First-principles data

Within r²SCAN, a neutral Sb-on-P antisite defect (SbP) in trigonal ordered AlP0.5Sb0.5 in P3m1 (calculated in a cell of 36 atoms) is found to have a mean outward shift of the defect site's first shell of neighbours of 0.201 Å and a largest shift of a host atom of 0.218 Å.

A neutral B-on-Si antisite defect (BSi) in tetragonal LiBSiO4 in I-4 (35-site supercell, all Δμ = 0 relative to the elemental phases) was studied in SevenNet-l3i5 (machine-learned potential), where its formation energy equals 3.47 eV.

Within GGA-PBEsol, Hg replacing Na (HgNa) in monoclinic sodium ferrite in C2/m (substituted fraction x = 1/8) is found to have a lattice constant a of 5.329 Å, a lattice constant b of 2.996 Å, a lattice constant c of 5.643 Å, a mean distance from the doped site to its 6 nearest neighbours of 2.384 Å and a change in volume per atom of 1.711 %.

Within LAK, a neutral Co-site vacancy (VCo) (site 3 of 3) in orthorhombic CoNiAl2 in Imm2 (calculated in a cell of 24 atoms) is found to have a density of states within about 0.4 eV of the Fermi level of 0.323 states/eV per atom, a spin polarisation near the Fermi level of 7.40 %, a net spin moment of the cell of 5.172 μB and a largest spin moment on one atom of 1.192 μB.

the (11-20) trigonal strontium cerium oxide surface in P3m1 (film 3.9 angstroms in thickness) was studied in HSE, where its theoretical smallest direct gap equals 3.810 eV.

Within GGA-PBE, the (110) rocksalt titanium(IV) carbide surface in Fm-3m (film 7.7 angstroms in thickness) is found to have a surface energy of 3.61 J/m². Experiment gives TiC (Fm-3m) a mean surface energy of 1.19 J/m² (polycrystal).

The (10-10) surface of SnGe in P63mc (11.2 Å film, hydrogen-capped) was studied in PET-OMat-S (machine-learned potential), where its surface energy relative to the bulk and H2 molecules equals 0.308 J/m².

Al3GaP2As2 in Fmm2 was studied in PET-MAD-S 1.6+D3(BJ) (machine-learned potential), where its energy of mixing from Al2PAs and Ga2PAs in the P-4m2 structure equals 0.937 meV/atom.

Within SCAN, a 2D slab of In2GaSe2S (remark: doubtful: it includes the strain energy of another functional's geometry) is found to have an energy of mixing from In2GaSe3 and In2GaS3 as such sheets of 0.453 meV/atom.

orthorhombic HfZr2TiNbN5 in Imm2 was studied in GGA-PBEsol, where its volume equals 11.0 Å³ per atom.

Within GGA-PBEsol, the (110) tetragonal CuTlSe2 surface in I-42d (film 8.3 angstroms in thickness) is found to have an ionization energy of 4.93 eV.

Within RPBE, a neutral Cd-site vacancy (VCd) (next to 3 S and 3 Se) in rhombohedral Cd2Sn2SSe3 in R3m (32-site supercell, all Δμ = 0 relative to the elemental phases) (remark: doubtful: it includes the strain energy of another functional's geometry) is found to have a formation energy of -0.01 eV.

Within HSE06@PBE, the (11-20) trigonal zinc silicon nitride surface in P3m1 (film 7.6 angstroms in thickness) is found to have an ionization energy of 6.20 eV.

A neutral Ta-site vacancy (VTa) in M'-type yttrium orthotantalate (calculated in a cell of 24 atoms) was studied in GGA-PBEsol, where its mean outward shift of the defect site's first shell of neighbours equals 0.252 Å and its largest shift of a host atom equals 0.738 Å.

Neutral H in an interstitial position (H_i) in wurtzite gallium mononitride (in-plane strain: +1% biaxial, plane: (0001), cell size: 36 atoms, μ_N at the N-rich limit) was studied in PET-MAD-S 1.6 (machine-learned potential), where its formation energy equals 1.20 eV.

Within PBE+D3(BJ), Nb2Br7Cl in Cm (remark: doubtful) is found to have a hole mass (harmonic mean over directions) of 6.589 m_e.